formula, system, theory, remark, mean Ti polar displacement along the a axis [Å], average Ti polar off-centering along b [Å], average polar shift of Ti in the c direction [Å]
Ba-substituted perovskite SrTiO3 (4 Ba on Sr sites per 8 formula units), "one quasi-random cell, (110) film at 0% biaxial strain, space group Cc, pseudocubic axes a ≤ b", r²SCAN+rVV10, not checked against measurements; for one orientation of the dopants; omits the quantum motion that keeps real SrTiO3 non-polar; includes local shifts around the defects, 0.076, 0.076, 0.076